According to r2SCAN+rVV10, polar o-HfO2 with 6.25% of the cations replaced by In and 1.56% of the O sites left vacant as compensation ((111) thin film under +2% biaxial strain, one quasirandom Hf30In2O63 supercell) has a density ρ of 10.046 g/cm³ and an ω_eff of the polar phonons of 284 cm⁻¹.

According to r2SCAN+rVV10, AlN with an amorphous structure (sampled over 5 simulation boxes of 108 atoms) (remark: a learned potential made the glass) has a density of 3.12 g/cm³.

According to PBEsol on rescaled r2SCAN cells, amorphous Ta4N (without spin) (remark: not checked against measurements; a learned potential made the glass) has a density (ρ) of 15.77 g/cm³.

At the r2SCAN+rVV10 level, monoclinic (P21/c) ZrO2 with Al on 3.12% of the cation sites, Gd on 3.12% of the cation sites and compensating vacancies on 1.56% of the O sites (stress-free, one quasi-random Zr30AlGdO63 cell) shows a density ρ of 5.827 g/cm³ and an ω_eff of the polar phonons of 344 cm⁻¹.